Simulation summary

- TiNb3Co8Al4 (Pm-3m, no. 221): AM05 density of states within about 0.4 eV of the Fermi level 0.665 states/eV per atom, spin polarisation near the Fermi level 16.09 %, largest spin moment on one atom 0.843 μB
- YNiGe (Pnma), neutral B interstitial, 24-atom cell: r²SCAN density of states within about 0.4 eV of the Fermi level 0.465 states/eV per atom
- ordered Hf0.75Zr0.25C (Pm-3m, no. 221), neutral Zr-site vacancy (V_Zr), 32-atom simulation cell: r²SCAN (remark: doubtful: the cell's symmetry or starting geometry may have kept it from a lower structure) density of states within about 0.4 eV of the Fermi level 0.232 states/eV per atom
- Zr2In (P63/mmc), neutral Zr vacancy (14-fold site), 36-atom cell: HSE density of states within about 0.4 eV of the Fermi level 0.733 states/eV per atom